Computed values

When Si5C [Imm2] is calculated with GGA-PBEsol, the volume per atom is 16.3 Å³/atom.
We ran PET-OMat-S+D3(BJ) (machine-learned potential) on a neutral indium self-interstitial in ordered InSe0.5S0.5 [No. 160] (28-atom cell, from the pure elements) and found that its energy of formation is 1.57 eV.